Computed values

When orthorhombic CdF4Ni(010) [Cmmm, orthorhombic] (film thickness 10.4 Å) is calculated with r2SCAN+rVV10, the net magnetic moment μ is 0.33 μB/atom.

We ran r2SCAN on a neutral Sc-on-Zn antisite defect (Sc(Zn)) (site 1 of 3) in tetragonal Au4ScZn3 [P4/mmm, tetragonal] (32-atom host supercell) and found that its mean outward NN displacement Δr around the defect is 0.040 Å and its largest displacement of a host atom is 0.041 Å.

When tetragonal Co3Ga4Mn [P4/mmm, tetragonal] is calculated with PBEsol+DMFT, the computed energy band gap is 0.00 eV.

When Sb incorporated on the Sn sublattice (Sb(Sn)) in rhombohedral Br6K2SnSr [R3, rhombohedral] (1 out of 4) is calculated with r2SCAN+rVV10, the net spin magnetization integrated over the cell is 1 μB and the largest on-site spin moment is 0.458 μB.